- baddeleyite-type hafnium oxide, Al-Al pair (Al_Hf–Al_Hf), net spin 1 μB at charge -1 and 0 μB at charge -2, in a metastable form at charge -1: HSE (remark: one charge is never the lowest (negative U); from an extrapolated curve; such barriers missed their lab check, and real ones can be far lower) Marcus barrier height for electron trapping at the defect with charge -1 1.90 eV